Simulation summary

We ran rev-vdW-DF2 on Fe-for-Hf substitution in a freestanding 1T-phase HfS$_{2}$ monolayer (remark: such values missed their lab check) and found that its trap level E$_{t}$ − E$_{v}$ (+1/+2) is -1.01 eV, its trap depth E$_{c}$ − E$_{t}$ (+1/+2) is 2.23 eV, its defect level ε(+2/+1) with respect to the vacuum level is -7.53 eV, its trap level E$_{t}$ − E$_{v}$ (0/+1) is -0.09 eV, its trap depth E$_{c}$ − E$_{t}$ (0/+1) is 1.32 eV and its defect level ε(+1/0) with respect to the vacuum level is -6.61 eV.

When the reaction MoO2F2(g) + 3/2 N2H4(g) → Mo(s) + 3/2 N2(g) + 2 H2O(g) + 2 HF(g) is calculated with CCSD(T) with measured sublimation enthalpies, the Δ$_{r}$H(298 K) is -2.36 eV.

When the gas-phase dissociation AlH(AsH3) → Al(AsH3) + H is calculated with PBE0-D3(BJ)//ωB97X-D3(BJ) (remark: not checked against measurements; the neutral has a lower form), the bond strength (BDE, 0 K) is 2.82 eV.

When HfO$_{2}$ in the polar orthorhombic Pca2_1 structure with Gd replacing 6.25% and Si replacing 3.12% of the cations, charge-balanced by vacancies on 1.56% of the O sites (σ = 0, single SQS configuration, Hf$_{29}$Gd$_{2}$SiO$_{63}$) is calculated with r2SCAN+rVV10, the crystal volume per cation-sublattice site is 33.52 Å^3 and the mean polar displacement of the anions from their fluorite sites is 0.253 Å.

We ran rev-vdW-DF2 on the band of the bend of OH bonded to Hf and Zn (the lower in wavenumber of 2 such; one mode per cell) at the reacting site after the step O-H* + ZnEt2 → O-ZnEt* + C2H6 on hydroxylated monoclinic HfO2(-111), with 2.3 terminal OH and 2.3 bridging OH per nm² (1.3 nm² cell) (remark: such values missed their lab check in r2SCAN+rVV10; the product may have lower forms) and found that its harmonic vibrational frequency is 522 cm⁻¹.

When the BH$_{3}$ + Cl → BH$_{2}$ + HCl reaction with all species adsorbed on Rh(211) is calculated with harmonic transition-state theory on rev-vdW-DF2 (remark: this method missed its lab check on barriers; probably too high; no saddle, and the path may rise further; a reactant or product has no intact minimum), the log10 k$_{fwd}$ (s⁻¹ per site, unit coverages) at 200 °C is -2.9, the log10 k$_{fwd}$ (s⁻¹ per site, unit coverages) at 300 °C is 0.2 and the log10 k$_{fwd}$ (s⁻¹ per site, unit coverages) at 400 °C is 2.5.

We ran PBEsol on r2SCAN geometries on interstitial W in amorphous Ru$_{50}$Zr$_{50}$ (initially placed in the largest voids and relaxed, averaged over sites) (remark: not checked against measurements; a learned potential made the glass) and found that its E$_{sol}$ vs. bulk W is 1.21 eV.

We ran r2SCAN on a Ga atom (bonded to 4 O; 3.91 Å from the defect) at interstitial H (charge -1; as H on metal; nearest metals Ga at 1.6 Å, Ga at 2.1 Å, Ga at 2.9 Å, Zn at 3.1 Å and Zn at 3.2 Å) in amorphous Ga-Zn-O with Ga:Zn = 2:1 (remark: not checked against measurements; a learned potential made the glass; usually not the lowest form at this charge; includes a lasting rearrangement of the glass; without the cell's charged background, about 0.2 eV higher per unit of positive charge; with the core hole its sign may differ) and found that its initial-state Ga 1s core-level binding energy shift relative to the Ga average in the defect-free film is 0.26 eV and its initial-state contribution to the Ga 1s binding energy shift, referenced to the same atom with no defect present is 0.06 eV.